DFT results

r²SCAN ΔSCF on r²SCAN+rVV10 geometries run on clean anatase TiO₂(101), C atom (bonded to 3 F and C; one of 2 alike) of intact adsorbed hexafluoroacetylacetone (enol), adsorbed at an areal density of 0.86/nm² (remark: its lab check passed, but had no case like this; at best metastable, as a reacted form is lower) finished: C 1s binding energy (referenced to the vacuum level of the adsorbate-free surface, calibrated to one measured line) = 297.57 eV
DFT-r2SCAN run on amorphous indium gallium oxide with an atomic In:Ga ratio of 1:2, H atom (neighbours Ga at 1.70 Å (which has 5 O), Ga at 1.76 Å (4 O); nearest O at 2.37 and 2.40 Å) at an O vacancy holding one H (charge 0; as H on metal; the missing O was bonded to 4 Ga; nearest metals Ga at 1.7 Å, Ga at 2.0 Å, Ga at 2.1 Å, Ga at 2.1 Å and Ga at 3.3 Å) (remark: a learned potential made the glass; this form is never the stable one in HSE06) finished: s-like net spin within the atom's PAW radius = 0.003 electrons
r²SCAN-D4//ωB97X-D3(BJ) run on gas-phase protolysis Cu(hfac)(vtms) + HI → Cu(vtms)I + Hhfac, Hhfac: hexafluoroacetylacetone (enol), hfac: hexafluoroacetylacetonate, vtms: vinyltrimethylsilane, SiC5H12 (remark: the same calculation in ωB97M-V missed its lab check on activation energies; the saddle lies below the separated products) finished: enthalpy barrier at 298 K with respect to the free reactants on the singlet potential energy surface = 4.2 kJ mol⁻¹
RPBE on r²SCAN geometries run on Ga on Cu's site in amorphous Cu50Zr50, mean over sites (remark: not checked against measurements; a learned potential made the glass) finished: E_sub with μ_Ga and μ_Cu set to the bulk elements = -0.69 eV
optB88-vdW//rev-vdW-DF2 run on reaction Ni(EtCp)2(g) → Ni(s) + 2 cyclo[C(CHCH3)CHCHCHCH](g) + H2(g) (remark: this method missed its lab check, putting depositions too far uphill) finished: electronic energy change of the reaction, ΔE = 1.38 eV, reaction free energy at 200 °C with each gas at 1 bar = -0.32 eV, reaction free energy at 300 °C with each gas at 1 bar = -0.61 eV, reaction free energy at 400 °C with each gas at 1 bar = -0.90 eV
RPBE on r²SCAN geometries run on V2N (P-31m), Hf on V's site, rich limits set by the pure elements or spontaneous vacancies, ignoring other compounds (remark: not checked against measurements) finished: heat of solution of bulk hafnium at the V-rich limit = 0.38 eV, heat of solution of bulk hafnium at the N-rich limit = -0.90 eV
rev-vdW-DF2//r²SCAN+rVV10 run on sixfold-coordinated site on ScF₃(100), ligand transfer F* + SiCl4 → Cl* + SiFCl3, which hands Cl to a top Sc atom (originally bonded to 6 F), 1.62 nm² slab cell (remark: r2SCAN+rVV10 missed its lab check on barriers) finished: intrinsic activation energy (relative to the adsorbed reactant) = 0.45 eV, ETS relative to the separated reactants = -0.06 eV, reverse barrier height referenced to the adsorbed products = 0.79 eV
optB88-vdW//rev-vdW-DF2 run on elementary step SiH₂Cl₂* → SiHCl₂* + H* on the Si termination of tetragonal WSi₂(112) at 8.0 nm⁻² Cl precoverage, slab cell with a surface area of 1.24 nm² (remark: the same calculation in rev-vdW-DF2 missed its lab check on clean surfaces' barriers; the surface itself rearranges; the layer rearranges into a lower form than its reference; the layer has a lower arrangement that the search missed; counts from the reactant's rearranged layer; the top may be too high, as its layer is in a higher form than the reactant's; may include a further rebuilding of the surface) finished: Ea from the adsorbed reactant = 2.23 eV
RPBE//r²SCAN+rVV10 run on β-PbF₂ (111) facet, reaction Pb* + 2 F* + 2 HCl(g) → Pb vacancy + PbCl2(g) + 2 HF(g) at a top Pb atom (originally bonded to 7 F), 1.35 nm² slab cell (remark: r2SCAN+rVV10 missed its lab check on which materials etch; may include a rearrangement of the surface; the vacancy's form may be peculiar to r2SCAN+rVV10) finished: overall reaction energy per atom removed = 2.18 eV
PBEsol ΔSCF on r²SCAN+rVV10 geometries run on Co(0001) (clean surface), P atom (bonded to 3 H, and to 2 Co of the surface) of intact adsorbed PH3, adsorbed at an areal density of 1.19/nm² (remark: its lab check passed, but had no case like this; at best metastable, as a reacted form is lower) finished: P 2p3/2 core-level binding energy (CLBE, Fermi-level reference, aligned to one measured peak) = 130.28 eV
r²SCAN+rVV10 run on fluorinated (110) face of rutile-phase SnO₂ carrying 9.3 fluorine atoms per square nanometer, reaction Sn* + 4 F* + 4 HNMe2(g) → Sn vacancy + Sn(NMe2)4(g) + 4 HF(g) at a top Sn atom (originally bonded to 5 O and 1 F), 1.29 nm² slab cell (remark: this method missed its lab check on which materials etch; sensitive to the slab's thickness) finished: overall reaction energy per atom removed = 8.34 eV
DFT-HSE06 run on polar orthorhombic (Pca21) ZrO2 with Mg on 6.25% of the cation sites and Mo on 6.25% of the cation sites, stress-free, one quasi-random Zr28Mg2Mo2O64 cell, single domain, axis 1 the long one and 3 along the polarization as counted from fluorite (remark: not checked against measurements) finished: elastic modulus C44 = 76 GPa, elastic modulus C55 = 52 GPa, elastic modulus C66 = 90 GPa